First-principles data

| Compound | Case | Functional | Remark | Result |
|---|---|---|---|---|
| first transition state in the aqueous cleavage of the Si-N bond of Si(OH)3-NH2 (a cluster model of silicon nitride) by water | 1 further explicit water, in pure water, associative path; at this point: Si-O forms and 2 H transfers | ωB97M-V/SMD//B3LYP-D4 | - | bond order (Wiberg) of the Si–N linkage to the departing fragment 0.45; intrinsic atomic orbital (IAO) charge on the Si center 1.85 e; leaving N atom charge (IAO) -0.77 e; Wiberg index for the partially formed Si-O bond 0.34 |
| the third transition state in the aqueous cleavage of the Si-N bond of Si(NH2)2(OH)-N(SiH3)2 (a cluster model of silicon nitride) by water (helped by H3PO4) | 3 further explicit waters, etchant at 1 mol/L, associative path; at this point: Si-O forms | ωB97M-V/SMD//B3LYP-D4 | - | bond order (Wiberg) of the Si–N linkage to the departing fragment 0.70; intrinsic atomic orbital (IAO) charge on the Si center 1.78 e; leaving N atom charge (IAO) -1.33 e; Wiberg index for the partially formed Si-O bond 0.09 |
| fifth transition state in the aqueous cleavage of the Si-N bond of Si(NH2)F2-NH2 (a cluster model of silicon nitride) by HF | 3 further explicit waters, etchant at 1 mol/L, associative path; at this point: Si-N breaks | ωB97M-V/SMD//B3LYP-D4 | - | bond order (Wiberg) of the Si–N linkage to the departing fragment 0.06; intrinsic atomic orbital (IAO) charge on the Si center 2.00 e; leaving N atom charge (IAO) -0.86 e |
| transition state of the first step of aqueous silicon–nitrogen bond cleavage by H2PO4⁻ in the silicon nitride model compound Si(NHSiH3)2(OH)–NHSiH3 | 3 further explicit waters, etchant at 1 mol/L, associative path; at this point: Si-O forms and H transfer | ωB97M-V/SMD//B3LYP-D4 | - | bond order (Wiberg) of the Si–N linkage to the departing fragment 0.77; intrinsic atomic orbital (IAO) charge on the Si center 1.74 e; leaving N atom charge (IAO) -1.17 e; Wiberg index for the partially formed Si-O bond 0.37 |
| third intermediate in the aqueous cleavage of the Si-N bond of Si(NH2)2-NH in the ring Si(NH2)2NH(SiH2NH)2 (a cluster model of silicon nitride) by water (helped by H3PO4) | 3 further explicit waters, etchant at 1 mol/L, associative path; at this point: adduct | ωB97M-V/SMD//B3LYP-D4 | - | bond order (Wiberg) of the Si–N linkage to the departing fragment 0.49; intrinsic atomic orbital (IAO) charge on the Si center 1.75 e; leaving N atom charge (IAO) -0.96 e; new-bond Si–O Wiberg index 0.80 |
| TS1 of Si(NHSiH3)3-NH2 + H2O (silicon nitride cluster model, Si–N cleavage, NH3-assisted, aq.) | 3 further explicit waters, etchant at 1 mol/L, associative path; at this point: Si-O forms and H transfer | ωB97M-V/SMD//B3LYP-D4 | - | bond order (Wiberg) of the Si–N linkage to the departing fragment 0.74; intrinsic atomic orbital (IAO) charge on the Si center 1.68 e; leaving N atom charge (IAO) -0.98 e; Wiberg index for the partially formed Si-O bond 0.32 |
| second intermediate in the aqueous cleavage of the Si-N bond of Si(OSiH3)3-NHSiH3 (a cluster model of silicon oxynitride) by OH⁻ | 3 further explicit waters, etchant at 1 mol/L, associative path; at this point: adduct | ωB97M-V/SMD//B3LYP-D4 | - | bond order (Wiberg) of the Si–N linkage to the departing fragment 0.40; intrinsic atomic orbital (IAO) charge on the Si center 1.83 e; leaving N atom charge (IAO) -0.94 e |
| second intermediate in the aqueous cleavage of the Si-N bond of Si(NH2)3-NH2 (a cluster model of silicon nitride) by water | 3 further explicit waters, in pure water, associative path; at this point: adduct | ωB97M-V/SMD//B3LYP-D4 | - | bond order (Wiberg) of the Si–N linkage to the departing fragment 0.36; intrinsic atomic orbital (IAO) charge on the Si center 1.73 e; leaving N atom charge (IAO) -0.77 e; new-bond Si–O Wiberg index 0.57 |
| intermediate in the aqueous cleavage of the Si-N bond of SiCl(OH)2-NHSiH3 (a cluster model of nitride with leftover Cl) by OH⁻ | 3 further explicit waters, etchant at 1 mol/L, associative path; at this point: adduct | ωB97M-V/SMD//B3LYP-D4 | - | bond order (Wiberg) of the Si–N linkage to the departing fragment 0.75; intrinsic atomic orbital (IAO) charge on the Si center 1.76 e; leaving N atom charge (IAO) -1.18 e |
| TS2 for H3PO4-assisted Si–N hydrolysis of Si(NH2)3-NHSi(OH)3 (Si3N4 cluster model) in water | 3 further explicit waters, etchant at 1 mol/L, associative path; at this point: 2 H transfers | ωB97M-V/SMD//B3LYP-D4 | - | bond order (Wiberg) of the Si–N linkage to the departing fragment 0.75; intrinsic atomic orbital (IAO) charge on the Si center 1.72 e; leaving N atom charge (IAO) -1.20 e |
| the first transition state in the aqueous cleavage of the Si-N bond of Si(OH)3-NH2 (a cluster model of silicon nitride) by H2SO4 | 3 further explicit waters, etchant at 1 mol/L, its parts already together, associative path; at this point: Si-O forms and H transfer | ωB97M-V/SMD//B3LYP-D4 | - | bond order (Wiberg) of the Si–N linkage to the departing fragment 0.50; intrinsic atomic orbital (IAO) charge on the Si center 1.88 e; leaving N atom charge (IAO) -0.78 e; Wiberg index for the partially formed Si-O bond 0.24 |
| second intermediate that forms as the OH⁻ ion splits the Si–N bond of an aqueous Si(NHSiH3)2(OH)-NHSiH3 cluster used to model Si3N4 | 3 further explicit waters, etchant at 1 mol/L, associative path; at this point: adduct | ωB97M-V/SMD//B3LYP-D4 | - | bond order (Wiberg) of the Si–N linkage to the departing fragment 0.34; intrinsic atomic orbital (IAO) charge on the Si center 1.75 e; leaving N atom charge (IAO) -0.96 e |
| intermediate in the aqueous cleavage of the Si-N bond of Si(NH2)2F-NHSiH3 (a cluster model of silicon nitride) by F⁻ | no further explicit waters, etchant at 1 mol/L, associative path; at this point: adduct | ωB97M-V/SMD//B3LYP-D4 | - | bond order (Wiberg) of the Si–N linkage to the departing fragment 0.69; intrinsic atomic orbital (IAO) charge on the Si center 1.82 e; leaving N atom charge (IAO) -1.20 e |
| fourth intermediate in the aqueous cleavage of the Si-N bond of Si(NH2)2F-NHSiH3 (a cluster model of silicon nitride) by acid hydrolysis with H3O⁺ | 3 further explicit waters, etchant at 1 mol/L, associative path; at this point: adduct | ωB97M-V/SMD//B3LYP-D4 | - | bond order (Wiberg) of the Si–N linkage to the departing fragment 0.68; intrinsic atomic orbital (IAO) charge on the Si center 1.81 e; leaving N atom charge (IAO) -1.20 e |
| the second transition state in the aqueous cleavage of the Si-N bond of Si(OH)3-NHSiH3 (a cluster model of silicon nitride) by HF2⁻ with NH4⁺ | 3 further explicit waters, etchant at 1 mol/L, its parts already together, associative path; at this point: H transfer | ωB97M-V/SMD//B3LYP-D4 | - | bond order (Wiberg) of the Si–N linkage to the departing fragment 0.60; intrinsic atomic orbital (IAO) charge on the Si center 1.88 e; leaving N atom charge (IAO) -1.08 e |
| second transition state in the aqueous cleavage of the Si-N bond of Si(NHSiH3)3-NH2 (a cluster model of silicon nitride) by F⁻ with NH4⁺ | 3 further explicit waters, etchant at 1 mol/L, its parts already together, associative path; at this point: Si-N breaks | ωB97M-V/SMD//B3LYP-D4 | - | bond order (Wiberg) of the Si–N linkage to the departing fragment 0.11; intrinsic atomic orbital (IAO) charge on the Si center 1.81 e; leaving N atom charge (IAO) -0.84 e |
| intermediate (IM) on the aqueous-phase pathway for Si–N bond breaking by H3PO4 in the Si(OH)3-NHSi(CH3)3 cluster model of SiCN | 3 further explicit waters, etchant at 1 mol/L, associative path; at this point: adduct | ωB97M-V/SMD//B3LYP-D4 | - | bond order (Wiberg) of the Si–N linkage to the departing fragment 0.44; intrinsic atomic orbital (IAO) charge on the Si center 1.84 e; leaving N atom charge (IAO) -0.92 e |
| third transition state in the aqueous cleavage of the Si-N bond of Si(OH)2-NH in the ring Si(OH)2NH(SiH2NH)3 (a cluster model of silicon nitride) by F⁻ | 3 further explicit waters, etchant at 1 mol/L, associative path; at this point: Si-N breaks and H transfer | ωB97M-V/SMD//B3LYP-D4 | - | bond order (Wiberg) of the Si–N linkage to the departing fragment 0.34; intrinsic atomic orbital (IAO) charge on the Si center 1.83 e; leaving N atom charge (IAO) -0.96 e |
| the first transition state in the aqueous cleavage of the Si-N bond of Si(OH)3-NHSiH3 (a cluster model of silicon nitride) by HF2⁻ with NH4⁺ | 3 further explicit waters, etchant at 1 mol/L, its parts already together, associative path; at this point: Si-F forms | ωB97M-V/SMD//B3LYP-D4 | - | bond order (Wiberg) of the Si–N linkage to the departing fragment 0.78; intrinsic atomic orbital (IAO) charge on the Si center 1.87 e; leaving N atom charge (IAO) -1.19 e; Wiberg index for the partially formed Si-F bond 0.20 |
| sixth transition state in the aqueous cleavage of the Si-N bond of Si(NH2)3-NHSiH3 (a cluster model of silicon nitride) by water (helped by H2SO4) | 3 further explicit waters, etchant at 1 mol/L, its parts already together, associative path; at this point: H transfer | ωB97M-V/SMD//B3LYP-D4 | the vibrations don't confirm a saddle | bond order (Wiberg) of the Si–N linkage to the departing fragment 0.65; intrinsic atomic orbital (IAO) charge on the Si center 1.73 e; leaving N atom charge (IAO) -1.19 e |
| transition state of the first step of aqueous silicon–nitrogen bond cleavage by HF2⁻ in the silicon nitride model compound Si(NH2)2F–NH2 | 3 further explicit waters, etchant at 1 mol/L, associative path; at this point: Si-F forms | ωB97M-V/SMD//B3LYP-D4 | - | bond order (Wiberg) of the Si–N linkage to the departing fragment 0.88; intrinsic atomic orbital (IAO) charge on the Si center 1.88 e; leaving N atom charge (IAO) -1.05 e; Wiberg index for the partially formed Si-F bond 0.07 |
| second intermediate in the aqueous cleavage of the Si-N bond of SiH2(NH2)-NHSiH3 (a cluster model of hydrogen-rich nitride or polysilazane) by HF2⁻ | 3 further explicit waters, etchant at 1 mol/L, associative path; at this point: adduct | ωB97M-V/SMD//B3LYP-D4 | - | bond order (Wiberg) of the Si–N linkage to the departing fragment 0.60; intrinsic atomic orbital (IAO) charge on the Si center 1.35 e; leaving N atom charge (IAO) -1.15 e |
| second transition state for cleavage of the Si-N bond in the silicon nitride cluster model Si(NH2)F2-N(SiH3)2 by aqueous HF2⁻ | 3 further explicit waters, etchant at 1 mol/L, associative path; at this point: 2 H transfers | ωB97M-V/SMD//B3LYP-D4 | - | bond order (Wiberg) of the Si–N linkage to the departing fragment 0.74; intrinsic atomic orbital (IAO) charge on the Si center 1.93 e; leaving N atom charge (IAO) -1.32 e |
| second intermediate in the aqueous cleavage of the Si-N bond of Si(OSiH3)2(NH2)-NHSiH3 (a cluster model of silicon oxynitride) by H3PO4 | 3 further explicit waters, etchant at 1 mol/L, associative path; at this point: adduct | ωB97M-V/SMD//B3LYP-D4 | - | bond order (Wiberg) of the Si–N linkage to the departing fragment 0.45; intrinsic atomic orbital (IAO) charge on the Si center 1.85 e; leaving N atom charge (IAO) -0.94 e |
| the second intermediate in the aqueous cleavage of the Si-N bond of Si(NH2)2F-NHSiH3 (a cluster model of silicon nitride) by water (helped by NH3) | 3 further explicit waters, etchant at 1 mol/L, associative path; at this point: adduct | ωB97M-V/SMD//B3LYP-D4 | - | bond order (Wiberg) of the Si–N linkage to the departing fragment 0.75; intrinsic atomic orbital (IAO) charge on the Si center 1.80 e; leaving N atom charge (IAO) -1.19 e; new-bond Si–O Wiberg index 0.71 |
| fourth intermediate in the aqueous cleavage of the Si-N bond of Si(NH2)2F-NHSiH3 (a cluster model of silicon nitride) by water (helped by NH3) | 3 further explicit waters, etchant at 1 mol/L, associative path; at this point: adduct | ωB97M-V/SMD//B3LYP-D4 | - | bond order (Wiberg) of the Si–N linkage to the departing fragment 0.43; intrinsic atomic orbital (IAO) charge on the Si center 1.79 e; leaving N atom charge (IAO) -0.95 e; new-bond Si–O Wiberg index 0.87 |
| first transition state in the aqueous cleavage of the Si-N bond of Si(NH2)2F-NHSiH3 (a cluster model of silicon nitride) by F⁻ | 6 further explicit waters, etchant at 1 mol/L, associative path; at this point: Si-O forms | ωB97M-V/SMD//B3LYP-D4 | - | bond order (Wiberg) of the Si–N linkage to the departing fragment 0.77; intrinsic atomic orbital (IAO) charge on the Si center 1.82 e; leaving N atom charge (IAO) -1.20 e; Wiberg index for the partially formed Si-O bond 0.16 |
| third transition state in the aqueous cleavage of the Si-N bond of SiF3-NHSiH3 (a cluster model of silicon nitride) by water (helped by F⁻) | 3 further explicit waters, etchant at 1 mol/L, associative path; at this point: 2 H transfers | ωB97M-V/SMD//B3LYP-D4 | - | bond order (Wiberg) of the Si–N linkage to the departing fragment 0.52; intrinsic atomic orbital (IAO) charge on the Si center 1.95 e; leaving N atom charge (IAO) -1.07 e |
| the third transition state in the aqueous cleavage of the Si-N bond of Si(OH)3-NHCH3 (a cluster model of SiCN) by F⁻ | 3 further explicit waters, etchant at 1 mol/L, associative path; at this point: H transfer | ωB97M-V/SMD//B3LYP-D4 | - | bond order (Wiberg) of the Si–N linkage to the departing fragment 0.38; intrinsic atomic orbital (IAO) charge on the Si center 1.87 e; leaving N atom charge (IAO) -0.61 e |
| the second transition state in the aqueous cleavage of the Si-N bond of Si(NH2)3-NH2 (a cluster model of silicon nitride) by water (helped by H2SO4) | 3 further explicit waters, etchant at 1 mol/L, its parts already together, associative path; at this point: H transfer | ωB97M-V/SMD//B3LYP-D4 | - | bond order (Wiberg) of the Si–N linkage to the departing fragment 0.42; intrinsic atomic orbital (IAO) charge on the Si center 1.74 e; leaving N atom charge (IAO) -0.77 e |
| second intermediate in the aqueous cleavage of the Si-N bond of Si(NH2)2-NH in the ring Si(NH2)2NH(SiH2NH) (a cluster model of silicon nitride) by HF | 3 further explicit waters, etchant at 1 mol/L, associative path; at this point: adduct | ωB97M-V/SMD//B3LYP-D4 | - | bond order (Wiberg) of the Si–N linkage to the departing fragment 0.35; intrinsic atomic orbital (IAO) charge on the Si center 1.80 e; leaving N atom charge (IAO) -0.98 e; new-bond Si–F Wiberg index 0.53 |
| the second intermediate in the aqueous cleavage of the Si-N bond of Si(OH)2F-NHSiH3 (a cluster model of silicon nitride) by F⁻ | 3 further explicit waters, etchant at 1 mol/L, associative path; at this point: adduct | ωB97M-V/SMD//B3LYP-D4 | - | bond order (Wiberg) of the Si–N linkage to the departing fragment 0.41; intrinsic atomic orbital (IAO) charge on the Si center 1.94 e; leaving N atom charge (IAO) -0.96 e |